Compound & Space group & System & Theory & Remark & Result \\
\hline
single Re atom on Se-deficient freestanding monolayer 1H-WSe2, one Se atom removed from the top surface & - & - & RPBE on r²SCAN+rVV10 geometries & the same calculation in r2SCAN+rVV10 missed its lab check & binding energy at the most stable site, relative to the free atom (positive = bound) 3.78 eV; ΔETS for atom permeation, referenced to the gas-phase atom -1.30 eV; ΔE at the most stable site, relative to an adatom on the defect-free sheet -3.71 eV; ETS for penetration vs. adatom on the pristine sheet -1.23 eV \\
gallium zinc oxide (amorphous, 5 Ga per 1 Zn) & - & O atom (of a hydroxyl; neighbours Ga at 1.91 Å (which has 5 O), Zn at 1.91 Å (4 O); H at 0.977 Å; 0.98 Å from the defect) at interstitial H (charge -1; as a hydroxyl; nearest metals Ga at 2.3 Å, Zn at 2.4 Å, Ga at 2.6 Å, Ga at 3.1 Å and Zn at 3.2 Å) & r2SCAN & such values missed their lab check; a learned potential made the glass; metals trap two of the electrons & ¹⁷O C_Q 7.98 MHz; ηQ 0.34 \\
(CH3)2NNH2* → N(CH3)2* + NH2* on Rh(111) precovered with 6.0 Cl atoms/nm² & - & 1.01 nm² cell & rev-vdW-DF2 & this method missed its lab check on clean surfaces' barriers; the layer rearranges into a higher form than its reference, and a lower one may exist & forward barrier Ea,fwd, referenced to the adsorbed reactant 0.78 eV; coverage-induced shift of the transition-state energy from its clean-surface value, both relative to the gas phase 0.58 eV \\
gallium zinc oxide (amorphous, 1 Ga per 1 Zn) & - & O atom (bonded to 1 Ga and 3 Zn; 2.62 Å from the defect) at an O vacancy holding one H (charge +1; as H on metal; the missing O was bonded to 1 Ga and 3 Zn; nearest metals Zn at 1.7 Å, Zn at 2.0 Å, Ga at 2.1 Å, Zn at 2.9 Å and Ga at 3.4 Å) & r2SCAN & such values missed their lab check; a learned potential made the glass; the sign means little, as η is near 1 & ¹⁷O C_Q -2.30 MHz; ηQ 0.96 \\
amorphous multicomponent oxide with In, Ga and Zn cations in a mole ratio of 2:3:1 & - & O atom (bonded to 3 Ga at 1.86 to 1.89 Å), defect-free, quenched sample 3 & r2SCAN & such values missed their lab check; a learned potential made the glass & ¹⁷O C_Q 5.18 MHz; ηQ 0.62 \\
indium zinc oxide (amorphous, 1 In per 1 Zn) & - & O atom (bonded to 3 In and 1 Zn; 2.93 Å from the defect) at an O vacancy holding one H (charge +1; as H on metal; the missing O was bonded to 2 In and 2 Zn; nearest metals Zn at 1.9 Å, In at 2.1 Å, Zn at 2.6 Å, In at 3.0 Å and In at 3.6 Å) & LAK on r²SCAN geometries & such values missed their lab check; a learned potential made the glass; the sign means little, as η is near 1 & ¹⁷O C_Q -2.09 MHz \\
near-interfacial O_i defect in an a-Al2O3/a-In3GaZn2O8 stack & - & 3.6 Å into the amorphous Al2O3 from interface 1, bonded to 1 Al + 1 In + 1 O at charge +1, bonded to 3 Al at charge -2 & r2SCAN & one site in one model; not converged with the cell's size; its depth differs with its charge; the same calculation in HSE06 missed its lab check & effective correlation energy U_eff at charge state 0 0.80 eV \\
antipolar orthorhombic (Pbca) Hf0.5Zr0.5O2 co-doped with 12.5 cat.% Y and 6.25 cat.% W & - & stress-free, one quasi-random Hf13Zr13Y4W2O64 cell & PBEsol & not checked against measurements & shortest axis of the pseudocubic unit cell 5.037 Å; middle pseudocubic lattice parameter 5.087 Å; long-axis lattice parameter of the pseudocubic cell 5.251 Å \\
Sn-doped SrZrO3 perovskite (4 Sn replacing Zr per 8 f.u.) & - & one quasi-random cell, stress-free, space group P-1 & r²SCAN+rVV10 & not checked against measurements & Zr effective coordination number 6; maximum zirconium offset with respect to its site in the ideal structure 0.00 Å; mean bond distance around Sn 2.064 Å; shortest nearest-neighbour bond length at Sn sites 2.048 Å; Sn effective coordination number 6; maximum tin offset with respect to its site in the ideal structure 0.00 Å \\
bare TiN(100) & - & reaction TaCl5 → TaCl4* + Cl* (dissociative adsorption), 1.16 nm² cell & transition-state theory on rev-vdW-DF2//r²SCAN+rVV10 & r2SCAN+rVV10 missed its lab check on barriers & log10 k (s⁻¹) for barrier crossing from the adsorbed state, 100 °C -1.2; log10 k (s⁻¹) for barrier crossing from the adsorbed state, 200 °C 1.8; log10 k (s⁻¹) for barrier crossing from the adsorbed state, 300 °C 3.7; log10 k (s⁻¹) for barrier crossing from the adsorbed state, 400 °C 5.0 \\
m-zirconia & - & complex formed by an O vacancy and an Y-for-Zr substitution (VO–YZr), charge 0, spin 1/2, on the O site with 3 Zr at a mean 2.09 Å, about C1 symmetry, nucleus: Zr with 7 O at 2.06 to 2.27 Å, 3.4 Å from the atom with the most spin & PBEsol on HSE06 geometries & hardly checked against measurements for such a metal; much of the isotropic part may be the PAW potential's error; the isotropic part is numerically unsure by about 3 MHz; the orbital term is left out, and may be large; the isotropic part lacks core polarization & ⁹¹Zr isotropic hyperfine coupling constant -8.73 MHz \\
Aurivillius-phase strontium bismuth tantalate & Cmc21 & Ar interstitial (Ar_i), in the growth that favours it most, with chemical potentials relative to the elements of 0 eV for Ar & r²SCAN with HSE06 band edges & a lower state may be missing; not checked against measurements & defect formation energy ΔHD,q (q = +1, EF = EV) 2.42 eV; defect formation energy ΔHD,q (q = 0, EF = EV) 4.03 eV; defect formation energy E^f for a mid-gap Fermi level 4.03 eV \\